Simulation summary

monoclinic (P21/c) HfO2 with Ce on 6.25% of the cation sites (clamped to the polar phase's (001) plane at -3% biaxial strain, in its own lowest orientation, one quasi-random Hf30Ce2O64 cell) was studied in r2SCAN meta-GGA (remark: not checked against measurements), where its energy relative to the polar Pca21 film equals -36.2 meV per formula unit.

Zr substituted at the Ta position in non-crystalline TaN (mean across local environments, one per site) was studied in RPBE on r²SCAN geometries (remark: not checked against measurements; a learned potential made the glass), where its substitution energy (against bulk Zr and bulk Ta) equals -0.99 eV.

Within HSE06 hybrid DFT, the B-vacancy pair (BGa–VGa) in GaN (charge -1, spin 1, about C1 symmetry, nucleus: N with 1 B at 1.60 Å and 2 Ga at 1.99 to 2.00 Å, with the most spin) is found to have an isotropic ¹⁴N hyperfine coupling a of 18.4 MHz, an axial ¹⁴N hyperfine coupling b (A∥ = a + 2b) of 19.7 MHz, a quadrupole coupling eQVzz/h of ¹⁴N of 3.74 MHz, a field-gradient asymmetry η of 0.33, a net spin on the atom (in its Voronoi cell) of 0.848 electrons and a net s spin on the atom (in its PAW sphere) of 0.024 electrons.

a 2-atom Cu cluster on α-cristobalite SiO2(101) with 2.4 OSiMe3 and 2.4 OH per nm² (lowest form found, unreacted with the surface) was studied in rev-vdW-DF2 (remark: the same calculation in r2SCAN+rVV10 missed its lab check; an atom lies within the surface; may include a change of the surface itself), where its binding energy per atom against isolated adatoms (positive if bound) equals 1.21 eV and its energy to detach one atom as an isolated adatom equals 2.42 eV.

Within r²SCAN+rVV10, Hf(OtBu)4 adsorbed on β-Si3N4(0001) with 6.0 F and 6.0 NH per nm² (not dissociated, surface concentration 0.67E14 cm-2) is found to have a net Bader charge on the adsorbate of 0.06 e and a vacuum level shift on adsorption of -0.39 eV.

Within ωB97M-V//ωB97X-D3(BJ), gaseous FeOCl2⁻ (anion of: dichlorooxoiron) is found to have a ground-state spin multiplicity of 6.

Within r2SCAN meta-GGA, S migration by the vacancy mechanism in monoclinic HfO2 in P21/c (path: the lowest for long-range travel within one plane, on O's site, paired with a vacancy of O, charge 0) (remark: a rival form or path lies close; a doubtful electronic state; it may have changed its form; not checked against measurements) is found to have a migration barrier at a hydrostatic volume change of -1.5% of 3.031 eV, a migration barrier at -2% biaxial strain in the (001) plane of 3.020 eV and a migration barrier at -1% strain under uniaxial stress along [100] of 3.016 eV.

perovskite SrTiO3 with 2 Zr for Ti in 8 formula units (one quasi-random cell, stress-free) was studied in DFT-LDA (remark: not checked against measurements), where its energy relative to 0.75 perovskite SrTiO3 + 0.25 perovskite SrZrO3 equals 70.1 meV per formula unit.

the gas-phase ion-pair formation e⁻ + nPrCHO → CH2CH2CHO⁺ (much stretched) + CH3⁻ + e⁻ (parent molecule: butanal) was studied in CCSD(T)//ωB97X-D3(BJ) (remark: not checked against measurements; DFT may falsely share the charge between the ion's pieces), where its thermochemical threshold energy at 0 K equals 11.83 eV.

SiBr₂/Mo₃Si(110) (Si-terminated) was studied in r²SCAN+rVV10//rev-vdW-DF2 (remark: the same calculation in rev-vdW-DF2 missed its lab check on binding energies; some starts fell apart, so it may be short-lived), where its harmonic free energy of adsorption at 10 Pa (200 °C) equals -1.45 eV, its harmonic free energy of adsorption at 10 Pa (300 °C) equals -1.18 eV and its harmonic free energy of adsorption at 10 Pa (400 °C) equals -0.92 eV.

Within r²SCAN+rVV10, a short-circuited RuAl/KNbO₃/RuAl (001) heterostructure with Ru-terminated RuAl and with KNbO₃ in the tetragonal P4mm phase (ferroelectric thickness 17 cation layers, KO terminal planes, CsCl-structure RuAl contacts strained to match the film, ideally abrupt interfaces, one domain, first layer next to the electrode that P points away from) (remark: not checked against measurements; the electrode is strained by up to 5.8%) is found to have an out-of-plane polar cation-anion offset in cation plane 7 of 0.09 Å, an out-of-plane polar cation-anion offset in cation plane 8 of 0.14 Å, an out-of-plane polar cation-anion offset in cation plane 9 of 0.09 Å, an out-of-plane polar cation-anion offset in cation plane 10 of 0.14 Å, an out-of-plane polar cation-anion offset in cation plane 11 of 0.08 Å and an out-of-plane polar cation-anion offset in cation plane 12 of 0.14 Å.

Within scalar-relativistic r²SCAN, a free pair of neutral gallium and technetium atoms (unrestricted formalism, lowest electronic state obtained) is found to have an expectation value of S² (1.3 Å apart) of 2.01, an expectation value of S² (1.4 Å apart) of 2.01, an expectation value of S² (1.5 Å apart) of 6.04, an expectation value of S² (1.6 Å apart) of 6.05, an expectation value of S² (1.8 Å apart) of 6.08 and an expectation value of S² (2 Å apart) of 6.15.

Within rev-vdW-DF2//r²SCAN+rVV10, the reaction BuSH → C4H9S* + H* (by C-H scission; BuSH = butanethiol) on bare ruthenium(0001) (1.01 nm² of surface per supercell) (remark: not checked against measurements) is found to have a reaction energy (from the separated reactants to the adsorbed products, with the surface annealed) of -2.13 eV.

the gas-phase dissociative ionization e⁻ + SiMe3(Me-amd) → SiMe2(Me-amd)⁺ + CH3 + 2 e⁻ (Me-amd: N,N'-dimethylacetamidinato) was studied in PBE0-D3(BJ)//ωB97X-D3(BJ) (remark: not checked against measurements), where its thermochemical threshold energy at 0 K equals 7.45 eV.

Within ωB97M-V//ωB97X-D3(BJ), the gas-phase dissociative ionization e⁻ + Hf(SiMe3)(OMe)3 → Hf(SiMe3)(OMe)2⁺ + OCH3 + 2 e⁻ (remark: not checked against measurements) is found to have a thermochemical threshold energy at 0 K of 11.10 eV.

the gas-phase ion-pair formation e⁻ + Co(NH2)(chd) → Co(chd)⁺ + NH2⁻ + e⁻ (chd: 1,3-cyclohexadiene) was studied in B2GP-PLYP-D3(BJ)//ωB97X-D3(BJ) (remark: not checked against measurements; a ground state's spin is unsure; spin-contaminated), where its thermochemical threshold energy at 0 K equals 8.03 eV.

F–Si bond scission of SiF* to F* + Si* over the Si termination of tetragonal WSi₂(112) was studied in RPBE//rev-vdW-DF2 (remark: the surface itself rearranges), where its activation barrier from the adsorbed reactant equals 0.73 eV.

Within optB88-vdW//rev-vdW-DF2, CH3CCHCCH2 adsorbed on Al/Co-terminated CoAl(110) (remark: the same calculation in rev-vdW-DF2 missed its lab check) is found to have a formation energy (against CH4(g) and H2(g)) of 4.56 eV.

Within TASK on r²SCAN geometries, Bi-doped Ge (Fd-3m, 3.4×10²⁰ cm⁻³, 0.781 at.% substitutional Bi) (periodic charge-neutral doping, pristine r2SCAN lattice constants, SOC not included, using the L-valley conduction band edge) (remark: not checked against measurements) is found to have an energy of the conduction valley at Γ relative to the band edge (undoped host) of -0.077 eV, a change on doping in the energy of the conduction valley at Γ relative to the band edge of 0.016 eV, an energy of the conduction valley at 0.81 of the way from Γ to X relative to the band edge (undoped host) of 0.439 eV and a change on doping in the energy of the conduction valley at 0.81 of the way from Γ to X relative to the band edge of -0.008 eV.

The band of the scissor of SiH2 bonded to C and Si (mixed with the antisymmetric deformation of SiH3 bonded to Si; one mode per cell) at the reacting site after the step Si2H6(g) → Si2H5* + H* (at the two atoms of one dimer (bare Si and bare C)) on clean Si(001)-2×1 (2.4 nm² cell) was studied in DFT (PBEsol) (remark: the product may have lower forms), where its harmonic wavenumber equals 839 cm-1.

HF attack on an In(OH)₂(H₂O)-NHIn(OH)₂(H₂O) cluster representing InN with In–N bond rupture in aqueous medium (pathway with the entering group first bound to the metal, at 1 M etchant with 3 more explicit waters) was studied in LC-ωPBE-D3(BJ)/SMD//B3LYP-D4 (remark: this method missed its lab check; the metal has fewer neighbors than in many solids, so may react far more easily than its film; the metal may hold too few waters; ωB97M-V's barriers on metals are below measured ones; forms with a further bridge, which can be much lower, were left out), where its Gibbs energy barrier at 25 °C (largest rise from the reactants or any minimum reached first) equals 79.6 kJ/mol and its log10 of the Eyring rate per bond in s⁻¹ (25 °C, 1 mol/L of etchant) equals -1.1.

MoF₄(a) → MoF₃(a) + F(a) on the Si-terminated (110) face of Mo₅Si₃ was studied in rev-vdW-DF2 (remark: this method puts whole depositions too far uphill), where its reaction energy (each species adsorbed separately) equals -0.81 eV.

an intermediate of the gas-phase reaction MoO2Br2 + Si(NH2)3 → MoO2Br + SiBr(NH2)3 (doublet, with both the old and the new bonds; second reactant: a molecular model of a K centre, which is a threefold Si with an unpaired electron; surface modeled: silicon nitride) was studied in r²SCAN-D4//ωB97X-D3(BJ) (remark: not checked against measurements), where its enthalpy at 298 K relative to the separated reactants equals -140.8 kJ/mol.

An O atom (in OS; bonded to S, and to Al of the surface) of reacted SOCl2 (split into OS (on Al and Ni) and 2 × Cl (on Al and Ni)) on clean NiAl(110) (1.08 nm⁻² coverage) was studied in PBEsol ΔSCF on r²SCAN+rVV10 geometries (remark: not checked against measurements; other products may be lower), where its core-level O 1s binding-energy shift (relative to O bonded to S in gaseous SOCl2, after adding the adsorbate-free surface's work function) equals -4.26 eV.

An O atom (neighbours Ga at 1.86 Å (which has 4 O), Zn at 1.95 Å (5 O), Ga at 2.03 Å (4 O), Ga at 2.09 Å (5 O); 3.92 Å from the defect) at an O vacancy holding two H (charge 0; as two H on metals; the missing O was bonded to 3 Ga; nearest metals Ga at 1.9 Å, Ga at 2.0 Å, Ga at 2.4 Å, Ga at 3.3 Å and Ga at 3.4 Å) in non-crystalline Ga-Zn oxide of metal composition Ga:Zn = 2:1 was studied in r²SCAN ΔSCF (remark: not checked against measurements; a learned potential made the glass), where its core-level O 1s binding-energy shift (relative to its element's mean in the defect-free film) equals 0.13 eV.

Cl loss from SiCl₃OCH(CH₂N(CH₃)₂)(CH₃)* to give SiCl₂OCH(CH₂N(CH₃)₂)(CH₃)* + Cl* on the Ni-terminated (100) facet of δ-Ni₂Si (axis order b < a < c) was studied in optB88-vdW//rev-vdW-DF2 (remark: not checked against measurements), where its reaction energy (each species adsorbed separately) equals -1.26 eV.

Within ωB97M-V//ωB97X-D3(BJ), Al(CH₃)₂Cl + CH₃ → Al(CH₂)(CH₃)Cl + CH₄ (abstraction, gas phase) is found to have a reaction enthalpy at 298 K of -24.9 kJ/mol, a Gibbs energy of reaction at 100 °C and 1 bar of -21.5 kJ/mol, a Gibbs energy of reaction at 200 °C and 1 bar of -20.9 kJ/mol, a Gibbs energy of reaction at 300 °C and 1 bar of -20.2 kJ/mol and a Gibbs energy of reaction at 400 °C and 1 bar of -19.5 kJ/mol.

The reaction MoO2Cl2 → MoO2Cl* + Cl* at a full inhibitor layer of aniline (bound by aniline + OH* → C6H6N* + H2O; 4.3 per nm²), less one molecule per cell, on amorphous InGaZnO4 with 6.9 OH per nm² (1.16 nm² cell, gas at 10 Pa) was studied in transition-state theory on rev-vdW-DF2//r²SCAN+rVV10 (remark: not checked against measurements; one patch of a glass that a learned potential made; the slab has a lower form; with estimated vibrations), where its log10 of the rate constant of the reaction from the adsorbed state in s⁻¹ (400 °C) equals 5.1.

Within r²SCAN+rVV10, monoclinic HfO₂ (P21/c) alloyed with Ga and Nb at 12.5% and 12.5% of the metal sites, respectively (relaxed lattice parameters and positions (zero stress), one Hf₂₄Ga₄Nb₄O₆₄ SQS, no configurational averaging) (remark: not checked against measurements) is found to have a shortest edge of the pseudocubic cell of 5.053 Å, a middle edge of the pseudocubic cell of 5.089 Å and a longest edge of the pseudocubic cell of 5.285 Å.

Within r²SCAN-D4/SMD//B3LYP-D4 with no outer waters, the aqueous conversion of [Ce(C2HO4)(H2O)7]²⁺ (capped square antiprismatic, doublet, ligand bound by 2 carboxyl O, protonated at carboxyl O) to [Ce(C2HO4)(H2O)6]²⁺ (dodecahedral, doublet, ligand bound by 2 carboxyl O, protonated at carboxyl O) (balanced by liquid water; ligand, in any protonation state: oxalate) (remark: not checked against measurements; Ce's f orbital was held fixed, which can move it by several kJ/mol) is found to have a standard Gibbs energy change at 25 °C of -4.1 kJ/mol.

Within LAK on r²SCAN geometries, a Ga atom (with a share of the trapped electrons; neighbours O at 1.86, 1.91 and 1.97 Å; nearest metal Ga at 2.63 Å; 1.52 Å from the defect) at an O vacancy (charge 0; the missing O was bonded to 2 Ga and 1 Zn; nearest metals Ga at 1.4 Å, Ga at 1.5 Å, Zn at 2.1 Å, Ga at 2.8 Å and Ga at 3.7 Å) in amorphous In-Ga-Zn oxide (In:Ga:Zn = 2:1:1) (remark: such values missed their lab check; a learned potential made the glass; the sign means little, as η is near 1) is found to have a quadrupole coupling C_Q of ⁷¹Ga of 18.9 MHz and a field-gradient asymmetry η of 0.99.

Vacancy-mediated W diffusion in Ta₂C in P3̄m1, trigonal (Ta sublattice, paired with V_Ta, rich limits at the elemental references or the onset of spontaneous vacancy formation, other compounds not considered) was studied in PBEsol on r²SCAN geometries (remark: the same calculation in r2SCAN missed its lab check; diffusion in real samples may be far faster), where its activation energy of diffusion with equilibrium vacancies (Ta-rich) equals 9.48 eV and its activation energy of diffusion with equilibrium vacancies (C-rich) equals 8.48 eV.